Simulation summary

With DFT (PBEsol), we obtain for the solute W on the (111) surface of Cu [Fm-3m] (unreconstructed, with the A step (close-packed, with a square microfacet), on the vicinal (557) surface with terraces 12.4 Å wide, one W per 7.6 Å of step, with W in place of a top-layer Cu atom in the terrace's middle) a perpendicular distance d_⊥ above the bulk-terminated terrace of -0.04 Å and a closest W-Cu contact of 2.52 Å.